Calculated properties

crystal; symmetry; case; theory; remark; me* [m0]
CuC2N3; Cmcm; -; EV93; -; 0.48
Zn2SiGeP2Sb2; #1; superlattice with 1/1 periodicity; MS0; doubtful; 0.17
CdMnSe2; #164; superlattice with 1/1 periodicity; r2SCAN; -; 0.11
Cd2HgMgSe4; #82; superlattice with 1/1 periodicity; HSE06; -; 0.12
cadmium cyanamide; #166; -; r²SCAN+D3(BJ); -; 0.68
chalcopyrite MgSiAs2; I-42d; -; TPSS; -; 0.34
Zn2HfSnO6; R3; 1 + 1 superlattice; r2SCAN; -; 0.31
SnSeS; #24; superlattice with 1/1 periodicity; PBEsol; doubtful: it relaxed to a cell whose proportions differ from the given one's by over 8%; 0.21